Within HSE06 hybrid DFT, Cs$_2$ZrF$_6$ (P-3m1) is found to have a calculated band-gap energy of 9.27 eV.
Within HSE06 hybrid DFT, Li$_2$CaTe$_2$ (P-3m1) is found to have a calculated band-gap energy of 3.18 eV.